Relaxed structures from a DFT study of these cases:
- an O vacancy with added 2 F near the interface of amorphous Al2O3 on amorphous SiO2
- an O vacancy near the interface of amorphous Al2O3 on amorphous SiO2

They can include metastable forms and reference structures, such as a clean host or a free molecule. Learned potentials proposed many of the starting structures, and made any amorphous part.

A periodic cell (Al52F2O147Si35), relaxed in r2SCAN:
236
Lattice="11 0 0 0 11 0 0 0 24.3453" pbc="T T T"
Al 2.386 8.421 0.044
Al 5.354 1 0.133
Al 2.495 2.905 0.141
O 2.87 6.342 0.202
Si 7.126 7.427 0.236
O 4.191 8.711 0.343
O 1.037 1.949 0.353
Si 8.897 5.167 0.414
O 4.075 2.162 0.502
Al 5.988 4.823 0.578
O 2.384 10.299 0.598
Al 0.872 0.212 0.752
Al 10.511 2.812 0.838
O 7.643 4.357 1.128
O 9.441 1.534 1.172
O 6.067 6.551 1.165
Al 9.848 7.767 1.238
O 8.09 8.323 1.237
Al 3.84 10.004 1.617
O 5.137 0.193 1.738
O 9.531 6.047 1.658
O 1.869 8.008 1.697
O 2.63 3.691 1.767
Al 2.379 6.324 1.931
O 5.429 4.113 2.071
Al 4.168 2.949 2.178
O 10.915 3.541 2.396
O 0.62 10.864 2.504
Al 8.507 1.274 2.566
O 10.518 8.536 2.606
Al 7.407 9.102 2.824
O 7.494 10.845 2.781
O 1.187 5.537 2.945
Al 5.434 6.787 2.904
O 5.791 8.479 2.929
Al 1.26 9.193 2.883
Al 7.129 4.118 2.992
Al 10.318 5.147 2.992
O 7.084 2.28 3.096
Al 1.513 3.682 3.197
O 3.689 6.441 3.169
O 3.069 9.87 3.189
Al 5.927 0.865 3.263
O 4.42 1.992 3.631
O 8.758 4.382 3.688
Al 0.323 0.874 3.92
O 1.658 1.995 3.898
O 6.374 5.627 3.911
O 9.603 1.361 3.965
O 8.379 8.395 4.082
O 10.168 6.273 4.324
Al 10.194 8.002 4.333
O 2.767 4.068 4.429
O 0.981 8.558 4.523
Al 3.867 10.279 4.696
O 5.551 10.827 4.684
Al 3.037 5.757 4.762
Al 3.164 2.339 4.988
Al 9.128 5.201 5.343
Al 9.414 2.39 5.398
O 10.876 3.343 5.393
O 0.254 10.906 5.459
O 3.002 0.537 5.606
O 3.569 8.809 5.647
Al 6.228 5.957 5.749
O 4.419 5.702 5.793
Al 7.881 8.231 5.8
O 8.003 6.406 5.991
Al 1.876 8.329 5.98
O 8.381 3.657 6.065
O 2.009 6.585 6.095
O 6.099 7.746 6.145
O 7.984 10.059 6.102
Al 6.505 0.032 6.228
O 9.84 8.363 6.172
Al 9.701 10.444 6.439
Al 1.603 0.157 6.593
O 6.548 1.677 6.584
O 9.502 1.257 6.737
O 3.55 2.962 6.684
O 10.288 5.494 6.73
Al 4.742 8.532 6.926
Al 10.998 3.952 7.007
O 6.111 4.605 7.007
Al 7.102 3.171 7.137
Al 4.355 4.56 7.245
O 5.633 9.995 7.293
O 1.703 9.524 7.36
O 1.573 4.251 7.647
Al 9.813 6.948 7.593
O 1.273 1.478 7.694
Al 1.872 5.961 7.822
Al 2.527 2.824 8.232
O 10.145 10.51 8.185
Al 10.516 1.342 8.323
O 3.583 5.903 8.3
O 10.149 3.143 8.374
O 0.51 7.026 8.37
O 8.768 8.171 8.494
O 4.019 8.762 8.568
O 8.698 5.735 8.735
O 7.357 3.296 8.944
O 4.264 3.648 8.98
Al 2.437 9.399 9.028
Al 5.754 9.619 9.04
Al 8.96 9.745 9.228
Al 8.959 4.088 9.277
O 7.358 10.445 9.349
Al 7.91 7.061 9.575
O 5.085 0.158 9.72
O 6.313 7.961 9.703
Al 5.841 3.677 9.837
O 1.919 2.77 9.918
O 2.43 10.907 9.935
Al 3.748 5.376 10.096
O 1.756 5.492 10.088
Al 0.664 6.916 10.149
O 10.825 1.058 10.182
O 1.861 8.245 10.341
O 5.64 5.303 10.43
Al 6.681 0.681 10.544
Al 1.574 1.285 10.794
O 10.081 7.175 10.75
O 9.657 4.182 10.876
O 9.536 9.884 10.866
O 8.3 1.259 10.981
O 5.959 2.466 11.141
O 4.006 6.907 11.059
Al 4.016 10.88 11.082
Si 9.66 0.445 11.231
Al 1.525 4.03 11.236
O 7.812 6.791 11.311
Al 5.887 6.986 11.261
Si 2.957 8.01 11.624
O 3.305 4.196 11.674
O 3.699 9.369 11.826
O 3.046 1.022 12.037
O 5.792 10.972 11.967
Si 9.23 7.439 12.146
O 0.919 2.459 12.167
O 7.532 4.09 12.441
Si 9.108 4.282 12.357
O 0.868 5.111 12.5
O 10.201 0.691 12.736
Si 6.398 2.986 12.668
O 2.129 7.436 12.859
O 5.834 7.733 12.859
F 9.294 5.789 13.017
F 10.58 7.814 12.965
O 8.348 8.396 13.121
Si 10.8 2.086 13.318
Si 3.645 4.039 13.28
O 9.763 3.306 13.418
O 5.238 3.839 13.387
Si 6.017 0.28 13.541
O 6.835 1.704 13.56
Si 1.634 6.047 13.559
Si 3.156 1.141 13.676
Si 6.902 8.423 13.837
O 2.993 2.719 13.981
O 3.026 5.309 14.047
O 4.572 0.591 14.186
O 6.678 10.011 14.23
O 2.038 0.22 14.378
O 0.71 6.324 14.83
O 0.155 1.834 14.864
O 6.983 7.698 15.286
Si 1.021 0.662 15.567
O 0.147 10.446 16.122
Si 0 6.517 16.242
O 10.387 8.005 16.429
O 9.79 5.453 16.459
O 1.874 1.286 16.767
Si 6.832 7.813 16.884
Si 10.666 9.373 17.237
O 5.387 7.197 17.278
O 7.028 9.394 17.343
O 1.112 6.265 17.375
O 8.138 1.168 17.608
O 7.809 6.737 17.596
O 1.637 3.694 17.691
Si 8.841 5.517 17.782
O 3.152 8.197 17.874
O 8.197 4.005 17.953
O 9.398 9.937 18.042
Si 1.852 2.161 18.107
Si 7.925 10.569 18.087
Si 1.829 5.175 18.304
O 3.399 5.59 18.317
Si 4.185 7.022 18.305
O 0.728 9.088 18.405
Si 8.01 2.51 18.588
O 3.272 1.992 18.871
Si 2.222 8.969 18.936
O 9.746 6.028 19.033
O 0.728 1.561 19.14
O 2.792 10.446 19.133
O 6.521 2.295 19.226
O 7.267 10.771 19.569
O 1.094 5.153 19.758
Si 3.341 0.737 19.899
O 9.055 2.412 19.851
O 4.673 7.24 19.852
Si 6.345 0.976 20.173
O 4.841 0.454 20.301
Si 10.659 5.681 20.328
O 2.304 8.131 20.326
Si 0.766 1.317 20.762
O 2.333 1.055 21.15
O 9.687 4.664 21.127
Si 3.624 7.531 21.061
Si 9.627 3.08 21.228
O 10.825 0.13 21.298
O 0.01 6.773 21.431
O 0.169 2.631 21.473
O 6.689 1.396 21.664
O 3.332 6.209 21.928
O 4.286 8.643 22.033
O 9.925 8.92 22.131
O 8.735 2.671 22.506
Si 0.033 7.841 22.626
Si 10.048 10.459 22.568
O 8.573 0.068 22.818
Si 7.742 1.447 22.868
O 1.537 8.36 22.911
O 2.484 4.066 23.249
Si 3.414 5.369 23.303
Si 5.049 9.156 23.329
O 5.139 10.729 23.356
O 6.459 8.363 23.488
O 4.951 4.922 23.592
O 8.016 6.249 23.873
O 10.829 10.496 23.965
O 10.531 7.352 24.085
O 6.885 1.733 24.205
O 10.013 4.193 24.227

A periodic cell (Al52F2O147Si35), relaxed in r2SCAN:
236
Lattice="11 0 0 0 11 0 0 0 24.3453" pbc="T T T"
Al 2.392 8.409 0.037
Al 5.359 0.991 0.129
Al 2.507 2.904 0.137
O 2.876 6.338 0.19
Si 7.134 7.411 0.234
O 1.054 1.947 0.369
Si 8.909 5.149 0.407
O 4.199 8.695 0.35
O 4.081 2.154 0.503
Al 6.003 4.808 0.571
O 2.394 10.288 0.6
Al 0.889 0.208 0.756
Al 10.525 2.802 0.848
O 7.658 4.344 1.13
O 9.45 1.53 1.182
O 6.075 6.536 1.163
Al 9.854 7.758 1.223
O 8.095 8.306 1.237
O 9.551 6.034 1.646
Al 3.849 9.993 1.617
O 5.143 0.186 1.736
O 1.871 7.994 1.69
O 2.647 3.697 1.764
Al 2.389 6.311 1.923
O 5.444 4.101 2.066
Al 4.179 2.94 2.176
O 10.925 3.533 2.407
O 0.623 10.856 2.504
Al 8.513 1.261 2.57
O 10.519 8.523 2.595
Al 7.414 9.088 2.825
O 7.501 10.831 2.78
O 1.199 5.529 2.945
Al 5.444 6.772 2.899
O 5.798 8.465 2.928
Al 1.263 9.184 2.873
Al 7.141 4.105 2.989
Al 10.329 5.143 2.99
O 7.091 2.268 3.096
Al 1.529 3.673 3.192
O 3.7 6.424 3.162
O 3.074 9.862 3.185
Al 5.933 0.857 3.257
O 4.428 1.99 3.634
O 8.767 4.378 3.687
Al 0.327 0.871 3.918
O 1.672 1.983 3.886
O 6.381 5.612 3.91
O 9.602 1.345 3.974
O 8.382 8.376 4.086
O 10.18 6.257 4.333
Al 10.198 7.989 4.324
O 2.768 4.055 4.44
O 0.981 8.549 4.51
Al 3.869 10.271 4.694
O 5.553 10.82 4.673
Al 3.048 5.745 4.754
Al 3.17 2.332 4.994
Al 9.129 5.178 5.342
Al 9.422 2.342 5.429
O 10.899 3.264 5.438
O 0.251 10.898 5.456
O 3.006 0.532 5.607
O 3.56 8.794 5.632
Al 6.231 5.938 5.744
O 4.425 5.679 5.793
Al 7.888 8.21 5.808
O 8.009 6.384 5.996
Al 1.868 8.317 5.969
O 8.394 3.627 6.065
O 2.01 6.57 6.072
O 6.101 7.728 6.138
O 7.982 10.036 6.109
Al 6.509 0.024 6.213
O 9.858 8.356 6.163
Al 9.71 10.392 6.443
Al 1.6 0.151 6.582
O 6.562 1.664 6.588
O 3.549 2.948 6.715
O 10.283 5.448 6.736
O 9.498 1.205 6.765
Al 4.736 8.511 6.907
Al 10.988 3.906 7.037
O 6.122 4.592 7.014
Al 7.117 3.159 7.149
Al 4.365 4.55 7.263
O 1.668 9.517 7.342
O 5.602 9.998 7.254
Al 9.815 6.903 7.606
O 1.257 1.44 7.718
O 1.564 4.229 7.671
Al 1.879 5.942 7.786
Al 2.508 2.8 8.248
O 10.098 10.45 8.22
Al 10.495 1.287 8.347
O 3.581 5.909 8.288
O 10.149 3.093 8.413
O 0.52 6.987 8.351
O 8.691 8.134 8.406
O 3.975 8.791 8.518
O 8.688 5.714 8.747
O 7.378 3.284 8.952
O 4.291 3.689 9.02
Al 2.409 9.402 9.006
Al 5.676 9.637 8.997
Al 8.854 9.688 9.173
Al 8.977 4.074 9.321
O 7.292 10.426 9.338
Al 7.764 7.037 9.444
O 6.184 7.942 9.547
O 5.038 0.162 9.728
O 1.907 2.72 9.934
Al 5.886 3.716 9.857
O 2.409 10.879 9.956
Al 3.771 5.38 10.094
O 1.787 5.461 10.113
Al 0.711 6.887 10.134
O 10.799 0.893 10.216
O 1.899 8.223 10.291
O 5.744 5.37 10.409
Al 6.628 0.682 10.545
Al 1.554 1.236 10.825
O 10.192 7.235 10.755
O 9.682 4.197 10.9
O 9.37 9.719 10.915
O 8.287 1.153 10.955
O 5.987 2.485 11.142
O 4.038 6.906 11.063
Al 3.993 10.86 11.111
Al 1.54 3.99 11.248
Al 5.917 7.095 11.238
O 7.87 7.236 11.173
Si 9.621 0.348 11.27
Si 2.953 7.99 11.599
O 3.333 4.192 11.675
Si 9.312 8.087 11.876
O 3.687 9.346 11.852
O 5.764 10.986 11.98
O 3.03 1.007 12.057
O 0.875 2.383 12.16
O 7.549 4.14 12.405
Si 9.147 4.376 12.399
O 0.88 5.004 12.545
Si 6.435 3.028 12.669
F 10.663 8.466 12.715
O 10.154 0.607 12.76
O 2.064 7.376 12.767
O 5.886 7.781 12.853
F 9.333 5.808 13.046
O 8.402 8.554 13.16
Si 10.743 2.041 13.311
Si 3.659 4.062 13.287
O 9.71 3.253 13.389
O 5.252 3.848 13.398
O 6.866 1.727 13.54
Si 1.615 6.017 13.544
Si 6.015 0.321 13.552
Si 3.15 1.172 13.693
Si 6.951 8.477 13.837
O 2.97 2.752 13.971
O 3.029 5.334 14.054
O 4.582 0.668 14.202
O 6.646 10.05 14.261
O 2.058 0.241 14.419
O 0.642 6.408 14.749
O 0.107 1.79 14.855
O 7.025 7.725 15.271
Si 1.005 0.66 15.583
O 0.177 10.414 16.135
Si 10.963 6.541 16.187
O 9.779 5.453 16.431
O 10.324 8.011 16.428
O 1.806 1.321 16.797
Si 6.849 7.843 16.861
O 5.384 7.275 17.246
Si 10.659 9.359 17.247
O 1.121 6.297 17.279
O 7.061 9.418 17.328
O 8.141 1.19 17.61
O 7.787 6.736 17.583
O 1.682 3.751 17.656
Si 8.834 5.529 17.756
O 3.189 8.318 17.91
O 8.194 4.02 17.956
Si 1.85 2.225 18.113
O 9.42 9.974 18.061
Si 7.941 10.59 18.085
Si 1.842 5.244 18.245
O 3.401 5.683 18.27
Si 4.199 7.106 18.291
O 0.709 9.02 18.412
Si 8.004 2.527 18.592
O 3.284 2.011 18.838
O 9.751 6.064 18.99
Si 2.195 9.001 18.976
O 0.732 1.714 19.196
O 6.517 2.303 19.235
O 2.637 10.511 19.239
O 7.273 10.779 19.564
O 1.11 5.227 19.703
O 4.697 7.264 19.844
Si 3.323 0.793 19.909
O 9.047 2.431 19.857
O 4.824 0.427 20.236
Si 6.329 0.968 20.159
Si 10.671 5.733 20.281
O 2.315 8.121 20.336
Si 0.788 1.392 20.803
O 9.723 4.703 21.083
Si 3.642 7.524 21.054
O 2.374 1.221 21.178
Si 9.579 3.132 21.233
O 10.96 0.1 21.284
O 10.997 6.831 21.387
O 0.075 2.606 21.587
O 6.631 1.353 21.669
O 3.353 6.195 21.914
O 4.288 8.628 22.044
O 9.913 8.965 22.138
O 8.572 2.836 22.458
Si 10.105 10.507 22.544
Si 0.018 7.869 22.609
O 8.673 0.221 22.741
Si 7.719 1.513 22.835
O 1.526 8.366 22.914
O 2.49 4.061 23.243
Si 3.425 5.362 23.294
Si 5.056 9.142 23.337
O 5.137 10.714 23.363
O 6.469 8.354 23.49
O 4.959 4.91 23.591
O 8.018 6.228 23.87
O 10.843 10.511 23.965
O 10.51 7.35 24.056
O 6.885 1.731 24.199
O 10.026 4.172 24.225

A periodic cell (Al52F2O147Si35), relaxed in r2SCAN:
236
Lattice="11 0 0 0 11 0 0 0 24.3453" pbc="T T T"
Al 2.389 8.416 0.027
Al 5.366 0.994 0.122
Al 2.511 2.907 0.129
O 2.885 6.344 0.182
Si 7.136 7.402 0.231
O 4.196 8.705 0.337
O 1.058 1.95 0.361
Si 8.911 5.142 0.4
O 4.081 2.149 0.492
Al 6.011 4.799 0.569
O 2.386 10.297 0.582
Al 0.88 0.215 0.759
Al 10.532 2.801 0.848
O 7.665 4.337 1.13
O 9.459 1.529 1.182
O 6.079 6.527 1.161
Al 9.86 7.751 1.212
O 8.103 8.299 1.224
O 9.553 6.029 1.637
Al 3.842 10.01 1.596
O 5.149 0.187 1.726
O 1.883 8.002 1.683
O 2.657 3.699 1.755
Al 2.399 6.319 1.919
O 5.45 4.091 2.061
Al 4.185 2.932 2.168
O 10.933 3.527 2.407
O 0.621 10.864 2.507
Al 8.525 1.254 2.572
O 10.535 8.514 2.581
Al 7.426 9.081 2.813
O 7.513 10.822 2.768
O 1.199 5.531 2.921
Al 5.451 6.764 2.9
O 5.816 8.452 2.926
Al 1.268 9.191 2.866
Al 7.147 4.092 2.988
Al 10.33 5.134 2.98
O 7.1 2.259 3.086
Al 1.542 3.683 3.182
O 3.704 6.426 3.168
O 3.069 9.883 3.163
Al 5.943 0.853 3.252
O 4.433 1.987 3.629
O 8.773 4.363 3.692
Al 0.338 0.885 3.926
O 1.687 1.993 3.875
O 6.381 5.595 3.911
O 9.604 1.337 3.982
O 8.407 8.351 4.056
O 10.188 6.24 4.324
Al 10.217 7.97 4.311
O 2.774 4.071 4.439
O 0.985 8.543 4.502
O 5.562 10.803 4.648
Al 3.872 10.287 4.669
Al 3.058 5.756 4.771
Al 3.176 2.338 4.993
Al 9.15 5.156 5.347
Al 9.413 2.326 5.446
O 10.906 3.223 5.454
O 0.271 10.898 5.455
O 3.012 0.534 5.6
O 3.562 8.776 5.552
Al 6.244 5.919 5.74
O 4.425 5.72 5.826
Al 7.915 8.186 5.766
O 8.028 6.362 6.007
Al 1.884 8.327 5.958
O 8.406 3.623 6.096
O 2.008 6.581 6.106
O 6.133 7.716 6.101
O 8.003 10.006 6.076
O 9.864 8.31 6.167
Al 6.527 10.994 6.198
Al 9.721 10.402 6.431
O 6.574 1.651 6.498
Al 1.615 0.149 6.595
O 3.554 2.959 6.701
O 10.348 5.435 6.706
O 9.489 1.193 6.779
Al 4.729 8.477 6.816
Al 0.005 3.876 7.05
O 6.12 4.572 6.992
Al 7.094 3.124 7.144
O 5.568 9.971 7.197
Al 4.372 4.538 7.278
O 1.74 9.51 7.341
Al 9.874 6.866 7.586
O 1.298 1.448 7.724
O 1.566 4.213 7.711
Al 1.877 5.926 7.807
O 10.234 10.424 8.152
Al 10.538 1.27 8.345
Al 2.553 2.801 8.28
O 3.568 5.847 8.328
O 10.152 3.071 8.416
O 4.019 8.645 8.449
O 0.51 6.932 8.457
O 8.871 8.02 8.549
O 8.732 5.608 8.707
Al 5.803 9.461 8.898
O 7.309 3.23 8.953
O 4.274 3.602 9.018
Al 2.521 9.387 8.995
O 7.445 10.28 9.088
Al 9.054 9.633 9.183
Al 8.913 3.967 9.295
Al 7.772 6.907 9.355
O 6.25 7.778 9.509
Al 5.838 3.608 9.934
O 5.196 10.77 9.866
O 1.97 2.718 9.979
O 2.523 10.876 9.954
Al 3.761 5.346 10.127
O 10.849 1.018 10.191
O 1.813 5.441 10.2
Al 0.767 6.881 10.226
O 1.943 8.237 10.306
O 5.655 5.304 10.389
Al 6.841 10.98 10.722
Al 1.608 1.219 10.836
O 9.717 9.78 10.784
O 9.454 4.09 10.937
O 8.266 1.006 11.007
O 7.855 6.724 11.122
O 4.031 6.893 11.105
Si 9.705 0.324 11.218
Al 5.882 6.97 11.204
O 10.416 7.194 11.236
Al 4.054 10.816 11.198
Al 1.581 3.952 11.312
O 5.873 2.701 11.389
F 7.183 9.435 11.435
Si 2.955 7.985 11.645
O 3.32 4.186 11.814
O 3.691 9.315 11.993
O 5.623 0.242 12.09
O 2.992 0.915 12.139
Si 9.075 7.232 12.053
O 0.916 2.388 12.19
Si 9.029 4.183 12.449
O 0.795 4.961 12.557
O 10.238 0.583 12.729
O 1.981 7.334 12.74
O 7.483 4.199 12.767
O 6.037 7.601 12.845
Si 6.308 3.098 12.883
F 9.323 5.761 13.002
O 8.623 8.184 13.235
Si 10.799 1.989 13.324
O 9.733 3.186 13.441
Si 3.591 4.035 13.434
Si 6.005 0.355 13.641
Si 1.512 5.989 13.551
O 5.173 3.946 13.678
Si 3.161 1.072 13.775
O 6.777 1.794 13.758
Si 7.05 8.431 13.776
O 2.974 2.657 14.058
O 6.815 10.037 14.083
O 2.853 5.28 14.176
O 4.564 0.527 14.365
O 2.047 0.156 14.497
O 0.463 6.488 14.666
O 0.131 1.76 14.879
O 7.061 7.787 15.266
Si 1.002 0.632 15.637
Si 10.885 6.565 16.163
O 0.139 10.411 16.198
O 9.702 5.478 16.412
O 10.262 8.027 16.471
O 1.792 1.303 16.85
Si 6.83 7.89 16.849
O 1.103 6.279 17.17
O 5.344 7.352 17.195
Si 10.622 9.36 17.308
O 7.048 9.462 17.32
O 8.126 1.21 17.628
O 1.69 3.761 17.642
O 7.726 6.761 17.594
Si 8.779 5.556 17.756
O 3.163 8.378 17.92
O 8.153 4.045 17.97
Si 1.843 2.246 18.137
O 9.394 9.984 18.129
Si 7.921 10.616 18.109
Si 1.828 5.272 18.185
O 3.38 5.735 18.207
Si 4.178 7.155 18.259
O 0.677 8.991 18.459
Si 7.975 2.548 18.605
O 3.275 2.029 18.865
O 9.723 6.1 18.964
Si 2.17 9.023 19.011
O 0.719 1.773 19.231
O 6.487 2.316 19.244
O 2.573 10.541 19.294
O 1.095 5.292 19.641
O 7.24 10.795 19.58
O 4.693 7.272 19.81
Si 3.297 0.816 19.942
O 9.023 2.455 19.864
Si 6.298 0.985 20.173
Si 10.66 5.775 20.247
O 4.797 0.431 20.254
O 2.322 8.123 20.349
Si 0.775 1.424 20.832
Si 3.659 7.523 21.043
O 9.735 4.729 21.052
O 2.363 1.272 21.212
Si 9.555 3.166 21.235
O 10.978 0.106 21.29
O 10.982 6.871 21.354
O 0.031 2.613 21.626
O 6.606 1.376 21.679
O 3.375 6.194 21.905
O 4.308 8.628 22.029
O 9.895 8.989 22.142
O 8.519 2.905 22.445
Si 10.103 10.53 22.545
Si 0.005 7.887 22.598
O 8.69 0.287 22.716
Si 7.708 1.556 22.83
O 1.515 8.376 22.909
O 2.496 4.067 23.235
Si 3.436 5.364 23.289
Si 5.064 9.142 23.329
O 5.155 10.714 23.355
O 6.472 8.346 23.487
O 4.967 4.905 23.588
O 8.014 6.215 23.863
O 10.499 7.344 24.036
O 10.828 10.518 23.971
O 6.885 1.752 24.202
O 10.03 4.167 24.219

A periodic cell (Al52F2O147Si35, charge +1, net moment 1 μB), relaxed in r2SCAN:
236
Lattice="11 0 0 0 11 0 0 0 24.3453" pbc="T T T"
Al 2.387 8.408 0.036
Al 5.371 1.01 0.118
Al 2.497 2.897 0.133
O 2.877 6.341 0.209
Si 7.122 7.429 0.231
O 1.035 1.946 0.337
O 4.188 8.727 0.339
Si 8.899 5.174 0.414
O 4.085 2.166 0.492
Al 5.993 4.828 0.576
O 2.358 10.3 0.58
Al 0.843 0.21 0.732
Al 10.515 2.817 0.818
O 7.649 4.36 1.136
O 9.459 1.527 1.155
O 6.067 6.556 1.17
Al 9.85 7.766 1.224
O 8.092 8.322 1.23
Al 3.817 10.036 1.583
O 5.136 0.198 1.725
O 9.525 6.05 1.667
O 1.872 8.005 1.693
O 2.631 3.681 1.766
Al 2.383 6.324 1.933
O 5.434 4.12 2.074
Al 4.176 2.949 2.165
O 10.918 3.543 2.385
Al 8.509 1.268 2.537
O 0.614 10.866 2.491
O 10.521 8.537 2.591
Al 7.416 9.099 2.81
O 7.496 10.842 2.767
Al 5.44 6.78 2.905
Al 1.259 9.199 2.86
Al 7.134 4.113 2.985
Al 10.324 5.145 2.988
O 1.194 5.537 2.959
O 5.813 8.464 2.969
O 7.092 2.276 3.09
Al 5.933 0.864 3.242
Al 1.515 3.679 3.191
O 3.693 6.441 3.177
O 3.067 9.884 3.165
O 4.421 1.993 3.622
O 8.765 4.361 3.705
Al 0.32 0.872 3.902
O 9.604 1.363 3.941
O 1.654 1.994 3.905
O 6.378 5.619 3.926
O 8.397 8.404 4.076
O 10.16 6.278 4.317
Al 10.201 8.006 4.314
O 2.765 4.068 4.433
O 0.982 8.561 4.507
Al 3.871 10.291 4.662
O 5.555 10.838 4.673
Al 3.034 5.757 4.757
Al 3.166 2.341 4.974
Al 9.401 2.423 5.343
Al 9.13 5.213 5.34
O 10.873 3.362 5.375
O 0.253 10.898 5.448
O 3.014 0.538 5.599
O 3.567 8.823 5.623
Al 6.222 5.954 5.75
O 4.408 5.711 5.811
Al 7.878 8.233 5.773
O 8.005 6.413 6.01
Al 1.881 8.341 5.957
O 8.387 3.675 6.082
O 2 6.601 6.112
O 7.974 10.054 6.094
Al 6.504 0.046 6.208
O 6.103 7.744 6.16
O 9.841 8.365 6.187
Al 9.689 10.444 6.412
Al 1.609 0.154 6.566
O 6.547 1.683 6.602
O 9.502 1.266 6.677
O 3.538 2.969 6.68
O 10.313 5.512 6.718
Al 4.738 8.55 6.894
Al 10.992 3.958 6.988
O 6.107 4.619 7.04
Al 7.105 3.18 7.141
Al 4.343 4.561 7.25
O 5.634 10.009 7.278
O 1.691 9.523 7.356
Al 9.829 6.954 7.582
O 1.276 1.464 7.685
O 1.552 4.247 7.676
Al 1.846 5.964 7.816
Al 10.504 1.352 8.232
Al 2.525 2.818 8.223
O 10.085 10.537 8.177
O 10.143 3.13 8.35
O 3.546 5.88 8.332
O 0.472 6.984 8.459
O 4.016 8.765 8.537
O 8.795 8.124 8.558
O 8.707 5.7 8.71
O 7.363 3.278 8.958
O 4.249 3.613 8.978
Al 2.443 9.394 9.011
Al 5.742 9.617 9.009
Al 8.971 4.065 9.285
Al 8.96 9.713 9.27
Al 7.726 6.977 9.384
O 7.366 10.435 9.354
O 6.231 7.913 9.643
O 5.074 0.117 9.737
Al 5.827 3.637 9.826
O 1.945 2.749 9.93
O 2.445 10.864 9.986
Al 3.717 5.335 10.114
O 10.883 1.155 10.162
O 1.758 5.465 10.176
Al 0.693 6.895 10.231
O 1.906 8.224 10.315
O 5.607 5.272 10.397
Al 6.664 0.657 10.538
O 10.082 10.106 10.672
Al 1.694 1.27 10.836
O 9.729 4.13 10.865
O 8.311 1.19 10.985
O 5.97 2.422 11.131
O 7.777 6.56 11.134
O 4.002 6.859 11.132
F 8.36 8.867 11.092
Al 4.058 10.801 11.135
Al 5.851 6.931 11.227
O 10.334 7.281 11.202
Si 9.749 0.616 11.253
Al 1.537 3.986 11.271
Si 2.933 7.976 11.636
O 3.32 4.147 11.699
Si 8.918 7.465 11.906
O 3.698 9.311 11.914
O 5.826 10.913 11.963
O 3.137 0.992 12.072
O 0.986 2.39 12.199
O 7.596 4.013 12.376
Si 9.174 4.261 12.357
O 0.864 4.972 12.581
Si 6.429 2.965 12.654
O 10.222 0.71 12.774
O 1.983 7.371 12.775
O 6.064 7.738 12.782
F 9.322 5.739 12.977
Si 3.687 4.019 13.301
Si 10.873 2.087 13.381
O 9.803 3.27 13.427
O 5.294 3.869 13.357
O 8.605 8.056 13.362
Si 6.107 0.218 13.532
O 6.855 1.678 13.541
Si 1.606 5.984 13.573
Si 3.256 1.085 13.721
Si 7.064 8.353 13.884
O 3.118 2.669 14.023
O 3.027 5.293 14.052
O 6.928 9.982 14.12
O 4.659 0.46 14.21
O 2.1 0.192 14.396
O 0.631 6.393 14.768
O 0.241 1.826 14.91
O 6.933 7.701 15.338
Si 1.096 0.632 15.603
O 0.184 10.434 16.128
Si 10.976 6.514 16.231
O 9.751 5.47 16.442
O 10.403 8.01 16.464
O 1.97 1.239 16.789
Si 6.81 7.817 16.944
O 1.124 6.185 17.3
O 5.369 7.19 17.304
Si 10.678 9.384 17.263
O 7.015 9.4 17.374
O 8.122 1.17 17.606
O 7.8 6.745 17.635
O 1.625 3.633 17.703
Si 8.829 5.515 17.79
O 3.098 8.127 17.868
O 8.188 4.005 17.951
O 9.396 9.953 18.035
Si 1.877 2.111 18.135
Si 7.921 10.58 18.109
Si 1.827 5.128 18.282
O 3.398 5.537 18.297
Si 4.157 6.98 18.314
O 0.734 9.13 18.44
Si 8.001 2.512 18.592
O 3.277 1.979 18.937
Si 2.236 8.96 18.94
O 9.756 6.009 19.028
O 0.739 1.459 19.117
O 2.9 10.405 19.088
O 6.513 2.3 19.23
O 7.278 10.787 19.595
O 1.1 5.15 19.735
O 9.058 2.402 19.843
Si 3.362 0.69 19.924
O 4.642 7.213 19.855
Si 6.354 0.994 20.199
Si 10.666 5.658 20.325
O 2.296 8.148 20.343
O 4.858 0.46 20.368
Si 0.759 1.25 20.747
O 9.705 4.634 21.128
Si 3.61 7.53 21.071
O 2.309 0.932 21.153
Si 9.666 3.047 21.218
O 10.759 0.125 21.306
O 0.221 2.616 21.408
O 0.021 6.75 21.426
O 6.719 1.454 21.674
O 3.319 6.211 21.939
O 4.286 8.644 22.03
O 9.913 8.885 22.129
O 8.837 2.591 22.524
Si 0.031 7.817 22.621
Si 10.007 10.423 22.573
O 8.521 0.004 22.835
Si 7.769 1.43 22.882
O 1.529 8.347 22.911
O 2.482 4.065 23.251
Si 3.414 5.365 23.307
Si 5.051 9.164 23.323
O 5.148 10.737 23.347
O 6.455 8.365 23.487
O 4.952 4.92 23.594
O 8.007 6.245 23.873
O 10.794 10.468 23.968
O 10.53 7.319 24.079
O 6.91 1.736 24.217
O 10.014 4.205 24.223
